First-principles data

Calculations on an ordered monolayer of the phosphonic acid C12H27O3P (R-PO(OH)2 → RPO3H* + H*, R = dodecyl, H* on a surface anion) on bare tetragonal SrTiO3(001), SrO-ended (2.2 molecules per nm², 2 per cell) with BEEF-vdW on rev-vdW-DF2 geometries (remark: this kind of calculation missed its lab check; such changes were mostly too negative; protons moved, so the layer isn't quite the equation's product; includes a rearrangement of the surface) yield a change in work function on coating (the step in the vacuum level, with no band bending) of 2.02 eV. With r2SCAN+rVV10 on rev-vdW-DF2 geometries, we obtain for an ordered monolayer of the alkene C6H12 (Ge-H* + R-CH=CH2 → Ge-CH2CH2R*, R = butyl) on Ge(111), with one H on each top Ge atom (3.61 molecules per nm², 1 per cell) (remark: this kind of calculation missed its lab check; such changes were mostly too negative) a change in work function on coating (the step in the vacuum level, with no band bending) of -0.70 eV.